cubic ZrN(100)/cubic La2O3(110); r²SCAN+rVV10 with HSE06 band edges (remark: this method failed a lab check: a barrier's change between two metals on one substrate); electron Schottky barrier 0.43 eV; hole Schottky barrier 4.48 eV
Pm-3m TmIn3(100) on C2/c GdNbO4(110); r²SCAN+rVV10 with HSE06 band edges (remark: this method failed a lab check: a barrier's change between two metals on one substrate; 4f levels left out); electron Schottky barrier 0.83 eV; hole Schottky barrier 4.35 eV
tetragonal Ta3B2(100)/tetragonal Sr2TiO4(110); r²SCAN+rVV10 with HSE06 band edges (remark: this method failed a lab check: a barrier's change between two metals on one substrate); electron Schottky barrier -0.01 eV; hole Schottky barrier 3.54 eV
P63/mmc Zr(10-10) on Pca21 HfO2(100); r²SCAN+rVV10 with HSE06 band edges (remark: this method failed a lab check: a barrier's change between two metals on one substrate); electron Schottky barrier 1.49 eV; hole Schottky barrier 4.55 eV